Calculated properties

monoclinic Mo2SeTe7W2 (Pm), 1/1 superlattice by rev-vdW-DF2 -> average nearest-neighbor distance around Mo (CN = 6) 2.690 Å, average nearest-neighbor distance around W (CN = 6) 2.732 Å